Computed values

Formula & Space group & System & Theory & Result \\
\hline
Pt3Zn3Ta2 & Pmm2 & 1:1 superlattice & HISS & atomic volume 15.4 Å³/atom \\
Te2As2S & - & atomically thin sheet, bilayer, parallel stacking, Te over Te & r2SCAN+D3(BJ) & E_vac − E_CBM 3.92 eV \\